Calculated properties

C2MoNTi2 (P-3m1, #164) by r2SCAN => E_form -0.99 eV per atom
Mg7N6Si (Ibam, #72) by TASK => computed energy difference ΔE_g between the smallest direct and fundamental band gaps in TASK 0.18 eV
Ga4K3NaO8 (P21, #4) by Boltzmann equation in r2SCAN => max-to-min anisotropy ratio of the phonon thermal conductivity at 300 K from r²SCAN BTE calculations 1.46, smallest eigenvalue of the κ_L tensor at 300 K (r2SCAN-BTE) 1.43 W/(m K), r2SCAN average phonon linewidth-to-frequency ratio at 300 K 4.5 %, κ_l,avg (300 K, phonon BTE, r2SCAN) 1.79 W/(m K)
Fe4GeSi3 (Im-3m) by PBEsol => magnetization M 0.00 Bohr magnetons per atom